Co<sub>2</sub>NiAl (P4/mmm, no. 123) by r2SCAN (remark: without LO-TO splitting) => highest-frequency Γ mode without LO–TO splitting 354 cm-1
BiCuSeO (P4/nmm, no. 129), 3 GPa by r2SCAN (remark: without LO-TO splitting) => highest-frequency Γ mode without LO–TO splitting 434 cm-1